Simulation summary

crystal, symmetry, system, theory, result
Co₂PtRuSi₈, "P2/m, monoclinic", -, DFT-PBEsol, computed band-gap energy 0.00 eV
GaInS₃, "R3c, rhombohedral", -3% biaxial strain in the (0001) plane, SevenNet-l3i5+D3(BJ) (machine-learned potential), softest optical mode frequency at q = 0 (negative if unstable) 44.47 1/cm